Simulation summary

SiO2 on Si0.5Ge0.5(001) strained to Si, Si dangling bond (backed by two Si and one Ge, a centre of the Pb family) near the interface, 0.9 Å into the Si0.5Ge0.5 from interface 1, total charge 0, reaction: Si• + NH3 → Si-NH2 + H
functional: HSE06 hybrid DFT
remark: one path at one site in one model; the bonds that change differ from those named; the released atom ends up bonded, not free; may include a change elsewhere in the stack; the products have a lower arrangement; not checked against measurements
energy change from the isolated neutral dangling bond and gaseous NH3 to the final state: 0.21 eV

zinc blende aluminum arsenide, Ga_Al–V_Al complex, in the lowest-energy configuration along its migration path
functional: HSE06 hybrid DFT
remark: a rival form or path lies close; not checked against measurements
defect relaxation volume in charge state -3 at EF = E_VBM: -9.3 Å^3
V_rel (q = -3, EF = CBM): 1.0 Å^3

zinc- and hafnium-codoped wurtzite Al0.67Sc0.33N, with 4.17% and 4.17% of cation sites occupied, respectively, stress-free, single Al28Sc16Hf2Zn2N48 special quasirandom structure, collective polarization reversal through the hexagonal-BN-like intermediate
functional: r2SCAN+rVV10
mean anion displacement relative to the cations: 1.014 Å
effective charge of an anion over its travel: -3.04 e

amorphous In-Ga mixed oxide with a molar In-to-Ga ratio of 1:2, In atom (bonded to 6 O; 3.28 Å from the defect) at interstitial H (charge -1; as a hydroxyl; nearest metals Ga at 2.4 Å, Ga at 2.5 Å, Ga at 2.7 Å, Ga at 2.8 Å and In at 3.2 Å)
functional: r2SCAN meta-GGA
remark: not checked against measurements; a learned potential made the glass; it may ionize in a larger cell; metals trap two of the electrons, and in HSE06 such forms are almost never as stable as charge +1; without the cell's charged background, about 0.2 eV higher per unit of positive charge; with the core hole its sign may differ
initial-state In 1s core-level shift (CLS) from the mean In binding energy in the defect-free film: 0.28 eV
initial-state In 1s core-level binding energy shift relative to the same atom in the defect-free structure: 0.06 eV

a-InGaZnO4 model prepared by cooling at 270 K/ps, O atom (bonded to 1 In and 3 Zn; 2.68 Å from the defect) at an O vacancy with one H 2.7 Å away (charge -1; as H on metal; the missing O was bonded to 1 In, 1 Ga and 1 Zn; the metals nearest to the vacant site are In at 1.3 Å, Ga at 1.6 Å, Zn at 2.7 Å, In at 3.1 Å and Ga at 3.4 Å)
functional: r2SCAN meta-GGA
remark: such values missed their lab check; a learned potential made the glass; metals trap two of the electrons, and in HSE06 such forms are almost never as stable as charge +1
¹⁷O quadrupolar coupling constant C_Q: -1.67 MHz
EFG asymmetry parameter η: 0.81

gaseous PH(NEtMe)2, name: bis(ethylmethylamino)phosphine
functional: CCSD(T)//ωB97X-D3(BJ)
remark: not checked against measurements
vertical ionization energy: 7.93 eV
adiabatic IE: 7.26 eV

Si vacancy near the SiO2/relaxed Si0.75Ge0.25(001) interface, 1.2 Å into the Si0.75Ge0.25 from interface 1, at a site bonded to 1 Ge + 1 O + 2 Si, Fermi level at the VBM of Si0.75Ge0.25, against Si
functional: HISS
remark: one site in one model; includes a wider rearrangement of the stack; its rebonding leaves an atom further out short of a bond; not converged with the cell's size; not checked against measurements
formation energy (q = -1): 4.09 eV
formation energy (q = -2): 5.46 eV

Sr-doped tetragonal (P42/nmc) Hf0.5Zr0.5O2 with Sr on 3.12% of cation sites and compensating vacancies on 1.56% of O sites, epitaxially strained to the (111) plane of the polar phase at -1% biaxial strain, in its own lowest-energy orientation, single Zr16Hf15SrO63 SQS
functional: r2SCAN meta-GGA
remark: the same calculation in r2SCAN+rVV10 missed its lab check; the tetragonal cell is distorted, and is tetragonal only on average
energy above the polar Pca2_1 film: 30.7 meV per formula unit

amorphous Ga-Zn oxide (Ga:Zn = 2:1), O atom (bonded to 2 Ga and 1 Zn; 3.45 Å from the defect) at an O vacancy with one H 3.4 Å away (charge +1; as H on metal; the missing O was bonded to 2 Ga and 1 Zn; the metals nearest to the vacant site are Ga at 1.7 Å, Ga at 2.0 Å, Zn at 2.1 Å, Ga at 3.3 Å and Zn at 3.4 Å)
functional: LAK on r2SCAN geometries
remark: such values missed their lab check; a learned potential made the glass
¹⁷O quadrupolar coupling constant C_Q: 4.25 MHz

gas-phase dissociative ionization e⁻ + ZrCp(NMe2) → ZrCp + NMe2⁺ (rearranged) + 2 e⁻
functional: PBE0-D3(BJ)//ωB97X-D3(BJ)
remark: not checked against measurements; a ground state's spin is unsure
thermodynamic energy threshold E_thr at 0 K: 9.53 eV

one-electron reduction of aqueous [Ni(NH3)(H2O)5]³⁺ to [Ni(NH3)(H2O)5]²⁺
functional: r2SCAN-D4/SMD//B3LYP-D4 with no outer waters and a literature proton hydration energy
remark: the same calculation in ωB97M-V/SMD missed its lab check; the method's mean absolute error on like measurements is 0.26 V
E° vs SHE: 2.53 V

amorphous Ga-Zn mixed oxide with a molar Ga-to-Zn ratio of 1:5, O atom (neighbours Zn at 1.96 Å (which has 4 O), Zn at 1.99 Å (3 O), Zn at 2.06 Å (4 O), Zn at 2.10 Å (5 O); 2.49 Å from the defect) at an O vacancy (charge 0; the missing O was bonded to 1 Ga and 2 Zn; nearest metals Zn at 1.6 Å, Zn at 1.6 Å, Ga at 1.6 Å, Zn at 3.2 Å and Zn at 3.4 Å), 1 eV broadening, energies calibrated against the measured ZnO peak
functional: r2SCAN with a full core hole
remark: not checked against measurements; a learned potential made the glass
maximum cross-section σ_max of the 1st of 3 O K-edge absorption peaks: 1.13 Mb
maximum cross-section σ_max of O K-edge absorption peak 2 of 3: 0.61 Mb
O K-edge absorption cross section at the 3rd of 3 peaks: 0.59 Mb

hydrogen interstitial defect in a-In-Zn-O, In/Zn = 5/1
functional: DD-PBE0
remark: a learned potential made the glass; the activation energy is too high, to judge by measurements; some of HISS's saddles weren't converged
standard deviation over samples of the long-range migration barrier from the deepest site, charge +1: 0.10 eV

amorphous indium gallium zinc oxide with an atomic ratio of In:Ga:Zn = 1:3:2, O atom (bonded to 2 Ga and 2 Zn; to 2 Ga and 1 Zn without the defect; 3.80 Å from the defect) at an O vacancy (charge +2; the missing O was bonded to 2 In, 1 Ga and 1 Zn; nearest metals Zn at 2.2 Å, In at 2.3 Å, In at 2.3 Å, Ga at 2.9 Å and Ga at 3.2 Å)
functional: r2SCAN meta-GGA
remark: such values missed their lab check; a learned potential made the glass
¹⁷O quadrupolar coupling constant C_Q: 1.65 MHz
EFG asymmetry parameter η: 0.83

polar orthorhombic (Pca21) ZrO2 with Nd on 6.25% of the cation sites and compensating vacancies on 1.56% of the O sites, (111) film at -2% biaxial strain, one quasi-random Zr30Nd2O63 cell, uniform polarization reversal with the polar and spacer layers swapping roles
functional: r2SCAN+rVV10
remark: this method missed its lab check; real films switch at far lower fields
ideal coercive field from the steepest point of the switching energy profile, forward: 6.7 MV/cm
intrinsic coercive field from the maximum slope of the switching path, backward: 3.7 MV/cm

ZrSi2 (zirconium disilicide) (space group Cmcm), migration of the Ti interstitial, c < a < b setting
functional: r2SCAN meta-GGA
Bader charge on Ti in the most stable configuration: 0.90 e
magnetic moment of Ti in the lowest-energy state: 0 μB
defect-induced volume change upon relaxation, lowest-energy state: 24.0 Å^3
minimum Ti-Si distance in the ground state: 2.33 Å
minimum Ti-Zr distance in the ground state: 2.85 Å

a Ga vacancy with added H near the interface of Al2O3 on GaN(0001), 3.4 Å into the GaN from interface 1, the Ga face, (0001), of GaN against Al2O3
functional: HSE06 hybrid DFT
remark: one site in one model; the defect moves or rebonds away from this site
M_tot (spin) for charge state +3: 1 μB
shortest bond distance from the H atom, to a neighbouring N, charge state +3: 1.034 Å
q_IAO(H), charge state +3: 0.29 e
maximum Hirshfeld spin moment on a single atom (N), charge state +3: 0.54 μB

amorphous HfO2 on amorphous In2O3, Hf atom (bonded to 6 O at 2.02 to 2.26 Å; 3.1 Å from the defect's centre; 3.6 Å into the amorphous HfO2 from the interface) at an O vacancy with added S (charge +6; 2.2 Å into the amorphous HfO2 from the interface) in a stack
functional: r2SCAN ΔSCF on HSE06 geometries
remark: atoms' shifts narrowly missed their lab check; one small model of the interface; includes a wider rearrangement of the stack; the frozen core made Hf's shifts 21% too large in test molecules
Hf 4f CLS vs. mean BE inside defect-free a-HfO2: 0.77 eV

post-reaction complex of the gas-phase protolysis Ta(N(CH3)2)5 + N2H4 → Ta(N(CH3)2)4(NH2NH) + HN(CH3)2, spin multiplicity 1
functional: ωB97X-D3(BJ)
d(H–N) for the bond formed by the reaction: 1.03 Å
Mayer bond index of the H-N bond that the reaction creates: 0.89

gaseous BCl3(PMe3), name: trichloro(trimethylphosphine)boron
functional: binary-encounter-Bethe (BEB) theory on G0W0 levels//ωB97X-D3(BJ)
remark: not checked against measurements
total electron ionization cross section at 70 eV: 25.6 Å²
total electron ionization cross section at 100 eV: 24.4 Å²
total electron ionization cross section at 200 eV: 18.8 Å²
total electron ionization cross section at 500 eV: 10.7 Å²
total electron ionization cross section at 1000 eV: 6.41 Å²

SrHfO3 perovskite with 2 Na on Sr sites and 1 oxygen vacancy per 8 f.u., lowest in energy of the configurations tested, no applied stress, space group Pm, referred to pseudocubic axes a ≤ b ≤ c
functional: PBEsol on r2SCAN+rVV10 geometries
remark: not checked against measurements
site-averaged aa component of the Sr Born effective charge tensor: 2.44 e
mean Born charge of strontium in the b direction: 2.42 e
mean strontium Born dynamical charge along c: 2.51 e
site-averaged aa component of the Na Born effective charge tensor: 1.12 e
mean Born charge of sodium in the b direction: 1.20 e
mean sodium Born dynamical charge along c: 1.17 e

AlNTi2 (space group P63/mmc), bound B–vacancy pair, with the vacancy on the Ti site,, B surrounded by 4 Al and 5 Ti, one Al transferred from the Al to the Ti sublattice, including the cost of creating the vacancy, B from B2H6 decomposition with H2 evolution, removed Ti relative to the pure element
functional: r2SCAN meta-GGA
remark: not checked against measurements
solution energy without ZPE correction: 4.34 eV
ZPE-corrected solution energy: 3.94 eV

the aqueous cleavage of the Ge-Ge bond of Ge(GeH3)3-GeH3 (a cluster model of germanium) by F⁻ with NH4⁺, 3 further explicit waters, etchant at 1 mol/L, its parts already together, direct path with no adduct
functional: r2SCAN-D4/SMD//B3LYP-D4
remark: this method missed its lab check
Gibbs free energy of the reactant complex relative to the separated reactants at 25 °C: 28.1 kJ mol⁻¹
ΔG of the intermediate vs. separated reactants (bond broken, new group bound to the center, 25 °C): 145.2 kJ mol⁻¹
ΔG of TS2 vs. separated reactants (H transfer, 25 °C): 164.7 kJ mol⁻¹
Gibbs free energy of the product complex relative to the separated reactants at 25 °C: 80.0 kJ mol⁻¹

amorphous Ta2O5 with a surface OH concentration of 4.7 per nm², reaction O-H* + O-Ta(NtBu)(NEt2)2* → (O)2Ta(NtBu)(NEt2)* + HNEt2 (later ligand exchange; following O-H* + Ta(NtBu)(NEt2)3 → O-Ta(NtBu)(NEt2)2* + HNEt2; the grafted Ta is bonded to one O of the surface), A = 1.27 nm² per surface cell
functional: RPBE//r2SCAN+rVV10
remark: not checked against measurements; may be largely strain; one patch of a glass that a learned potential made; other bonds change too; the starting surface has a lower form
net reaction energy to the desorbed, separated products: -0.77 eV
reaction energy, final state = products on the surface before desorption: 0.35 eV
E_des (product): -1.12 eV

*N2H4 → *NH2NH + *H on Ir(111) predosed with chlorine to 7.8 atoms nm⁻², in-plane cell area 1.03 nm²
functional: optB88-vdW//rev-vdW-DF2
remark: the same calculation in rev-vdW-DF2 missed its lab check on clean surfaces' barriers; the barrier may be too high, as the path starts above the reactants' lowest state; the layer rearranges into a higher form than its reference, and a lower one may exist; the search may have missed a lower arrangement of the layer
reverse activation energy relative to the separately adsorbed products: 0.86 eV
ETS(covered) − ETS(clean), both relative to the gas phase: 0.41 eV

gaseous GeHF, name: fluorogermylene
functional: binary-encounter-Bethe (BEB) theory on G0W0 levels//ωB97X-D3(BJ)
remark: not checked against measurements
Maxwell-averaged electron ionisation rate coefficient ⟨σv⟩ at Te = 2 eV: 1.6e-16 m³/s
Maxwell-averaged electron ionisation rate coefficient ⟨σv⟩ at Te = 3 eV: 1.2e-15 m³/s
Maxwell-averaged electron ionisation rate coefficient ⟨σv⟩ at Te = 5 eV: 7.3e-15 m³/s
Maxwell-averaged electron ionisation rate coefficient ⟨σv⟩ at Te = 10 eV: 3.6e-14 m³/s

antipolar orthorhombic (Pbca) Hf0.5Zr0.5O2 with Pr on 6.25% of the cation sites and compensating vacancies on 1.56% of the O sites, stress-free, one quasi-random Hf15Zr15Pr2O63 cell
functional: HSE06 on r2SCAN+rVV10 geometries
remark: not checked against measurements; 4f levels left out
calculated bandgap (counting any defect levels): 5.07 eV

zircon-type hafnium silicate, Cu_Hf defect, charge +1, spin 2, about C1 symmetry, nucleus: Si with 4 O at 1.60 to 1.71 Å, 4.11 Å from the atom with the most spin
functional: HSE06 hybrid DFT
remark: a lower, rearranged state exists; the isotropic part lacks core polarization
²⁹Si principal hyperfine coupling constant (smallest in magnitude): 6.65 MHz
intermediate-magnitude principal value of the ²⁹Si hyperfine tensor: 7.46 MHz
largest-magnitude principal component of A(²⁹Si): 7.98 MHz

carbon dangling bond (three silicon neighbors) with added fluorine near the interface between Al2O3 and the (0001) face of 4H-SiC, depth 1.0 Å in the 4H-SiC, Al2O3 on C-face (000-1), interface 2
functional: HSE06 hybrid DFT
remark: one site in one model; the site was built around H, so may be tight; a lower structure may be missing; involves a charge that breaks a bond of the interface's own; not checked against measurements
Eb vs. free F atom (EF = Ev + Eg/2 in 4H-SiC, > 0 if bound): 5.05 eV

hydroxylated (-111) face of monoclinic-phase ZrO2 bearing 4.5 bridging OH groups per square nanometer, C atom (bonded to 3 H and Pt; one of 3 alike) of intact adsorbed Pt(MeCp)Me3, adsorbed at an areal density of 0.75/nm²
functional: r2SCAN on r2SCAN+rVV10 geometries
ground-state Bader charge of C: -0.11 e
C Bader charge (core-hole state, incl. hole charge): -1.05 e
extra electrons in the adsorbate's Bader volumes with the core hole relative to the ground state (overestimate of charge transfer): 0.07
spread of initial-state C 1s binding-energy shifts over like sites (maximum minus minimum): 0.09 eV

amorphous Ga-Zn mixed oxide with a molar Ga-to-Zn ratio of 1:2, O atom (bonded to 4 Zn; 1.95 Å from the defect) at an O vacancy (charge +2; the missing O was bonded to 1 Ga and 2 Zn; nearest metals Zn at 2.1 Å, Zn at 2.1 Å, Ga at 2.5 Å, Zn at 2.9 Å and Zn at 3.3 Å)
functional: r2SCAN meta-GGA
remark: such values missed their lab check; a learned potential made the glass; includes a lasting rearrangement of the glass
¹⁷O quadrupolar coupling constant C_Q: -1.96 MHz
EFG asymmetry parameter η: 0.32

4H-silicon carbide, Sc incorporated on the Si sublattice complexed with vanadium incorporated on the Si sublattice, both defects at cubic (k) sites of the Si sublattice, net magnetic moment 1 μB when the charge is -1 and 2 μB when it is -2
functional: DD-r2SCAN
remark: the pair isn't bound at some charges; such values missed their lab check
relaxation energy in charge state -1, from the equilibrium geometry of charge state -2: 0.42 eV
Huang–Rhys factor in charge state -1, starting from the geometry of charge state -2: 5.2
accepting-mode phonon energy ħΩ for charge state -1, along the -1/-2 configuration coordinate: 74 meV
relaxation energy in charge state -2, from the equilibrium geometry of charge state -1: 0.41 eV
Huang–Rhys factor in charge state -2, starting from the geometry of charge state -1: 5.3
accepting-mode phonon energy ħΩ for charge state -2, along the -1/-2 configuration coordinate: 70 meV